ωB97M-V//ωB97X-D3(BJ) gives the gas-phase dissociative electron attachment e⁻ + Zr(iPr)(OMe)3 → Zr(OMe)3 + iPr⁻ (remark: not checked against measurements) a thermochemical threshold energy at 0 K of 2.95 eV.

HSE06 ΔSCF on r²SCAN geometries gives an O atom (neighbours Ga at 1.81 Å (which has 4 O), Ga at 1.93 Å (5 O), Zn at 1.94 Å (4 O)) in amorphous ternary oxide containing gallium and zinc in a mole ratio of 1 to 1 (defect-free, quenched sample 2) (remark: not checked against measurements; a learned potential made the glass) a core-level O 1s binding-energy shift (relative to its element's mean in the defect-free film) of -0.26 eV.

r2SCAN meta-GGA predicts that an In atom (bonded to 5 O; 2.65 Å from the defect) at an O vacancy holding two H (charge +2; as one H on metal and a hydroxyl; the missing O was bonded to 2 In, 1 Ga and 1 Zn; nearest metals Ga at 1.7 Å, In at 2.2 Å, Zn at 2.6 Å, In at 2.7 Å and Ga at 3.7 Å) in amorphous InGaZnO_x (In/Ga/Zn molar ratio 1/3/2) (remark: such values missed their lab check, which had only other elements; a learned potential made the glass) has a quadrupole coupling C_Q of ¹¹⁵In of -425 MHz and a field-gradient asymmetry η of 0.61.

r²SCAN+rVV10 predicts that an Pd monomer at an A step, the kind with square microfacets, on Pd(111) (remark: this method missed its lab check on barriers; the slab's magnetism may be an artefact) has a hopping barrier on the upper terrace of 0.132 eV, a hopping barrier along the step's foot of 0.455 eV, a barrier for descending the step by a hop, from its upper edge of 0.684 eV, a Ehrlich-Schwoebel barrier by a hop (descent saddle less terrace saddle) of 0.600 eV, a barrier for descending the step by exchange, from its upper edge of 0.420 eV and a Ehrlich-Schwoebel barrier by exchange (descent saddle less terrace saddle) of 0.336 eV.

LAK on r²SCAN geometries predicts that an O atom (bonded to 4 In at 2.18 to 2.31 Å) (the lower in coupling of 2 such) in In2O3 in the amorphous phase (defect-free, quenched sample 4) (remark: such values missed their lab check; a learned potential made the glass) has a quadrupole coupling C_Q of ¹⁷O of -1.58 MHz.

transition-state theory on r²SCAN+rVV10 predicts that a single Co adatom on Cu(100) with Si in a quarter of its top layer (remark: not checked against measurements; the adatom is metastable, as it's lower once it enters or rearranges the surface; the added element's arrangement is assumed) has a rate per path of hopping in the easiest direction (25 °C) of 0.00051 s⁻¹, a rate per path of hopping in the easiest direction (100 °C) of 0.83 s⁻¹, a rate per path of hopping in the easiest direction (250 °C) of 3800 s⁻¹ and a rate per path of hopping in the easiest direction (400 °C) of 410000 s⁻¹.

r²SCAN ΔSCF on r²SCAN+rVV10 geometries predicts that an N atom (bonded to 2 Ta of the surface) of reacted NF3 (split into N (on Ta) and 3 × F (on Ta)) on clean, distorted cubic TaN(100) surface (coverage 0.65 per nm²) (remark: not checked against measurements; the thin slab distorts; the surface is metastable, as it has a lower form; the slab is probably too thin, so it may be 0.4 eV off; other products may be lower) has a core-level N 1s binding-energy shift (relative to N bonded to 3 F in gaseous NF3, after adding the adsorbate-free surface's work function) of -14.48 eV, an initial-state part of the N 1s shift (relative to N bonded to 3 F in gaseous NF3, after adding the adsorbate-free surface's work function) of -9.27 eV and a final-state (screening) part of the N 1s shift (relative to N bonded to 3 F in gaseous NF3, after adding the adsorbate-free surface's work function) of -5.21 eV.

r²SCAN+rVV10 predicts that MoF6 adsorbed on a full inhibitor layer of aniline (bound by aniline → C6H6N* + ½ H2; 4.5 per nm²) on bare TiN(100) surface (1.78 nm² cell) (remark: it binds more strongly between the inhibitors; the adsorbed precursor is ionized, so this holds only at about one per cell) has a shortest distance from the molecule's F to an inhibitor's H of 2.39 Å, a height of the precursor's Mo above the undisturbed layer's top heavy atom of 2.8 Å and a net Bader charge of the adsorbed molecule of -0.67 e.